First-principles data

GdVO4 in I41/amd / r2SCAN / spin rotation per unit length along the spiral propagation direction: 0 ° per nm / spin-spiral turn angle between the closest neighbors that turn, measured from collinear alignment: 0.00 degrees